According to PBEsol, Sr2ZrSnO6 [P4/mmm] has a ρ of 5.798 g/cm^3, a mean distance to the closest neighbouring atom of 2.207 Å, a unit-cell edge length a of 4.111 Å, a unit cell dimension c of 8.154 Å and a Zr-site bond length averaged over the 6 nearest neighbours of 2.057 Å.